Simulation summary

YHBrI, two-dimensional crystal by HSE06 (remark: doubtful) → electron affinity (EA) 2.31 eV
monoclinic Cd5HgO6 [#12] by rev-vdW-DF2 → mean atomic volume 13.6 Å³ per atom